Calculated properties

Q: What does DFT (LDA) give for a nanosheet of ordered Zr$_{1.5}$Ti$_{0.5}$Te$_{2}$P (remark: doubtful: it includes the strain energy of another functional's geometry)?
A: The energy of mixing from Ti2Te2P and Zr2Te2P as such sheets is 13.54 meV/atom.